Simulation summary

MACE-MPA-0 (machine-learned potential) predicts that Ba$_{4}$SrCaO$_{6}$ (barium strontium calcium oxide) (C2/m, No. 12) (remark: doubtful: the cell and its end members may not have kept one structure) has a mixing energy relative to Ba$_{2}$SrO$_{3}$ and Ba$_{2}$CaO$_{3}$ in the Immm structure of 2.036 meV/atom.